amorphous form of InGaZnO4, In atom (neighbours O at 2.09, 2.12, 2.20 and 2.27 Å; H at 1.82 Å; nearest metal Zn at 3.02 Å; 1.82 Å from the defect) at interstitial H (charge -1; as H on metal; nearest metals In at 1.8 Å, In at 2.0 Å, Ga at 2.7 Å, Zn at 2.7 Å and Zn at 3.0 Å) | DFT-r2SCAN (remark: such values missed their lab check, which had only other elements; a learned potential made the glass; usually not the lowest form at this charge; includes a lasting rearrangement of the glass) | quadrupole coupling C_Q of ¹¹⁵In: 242 MHz | field-gradient asymmetry η: 0.41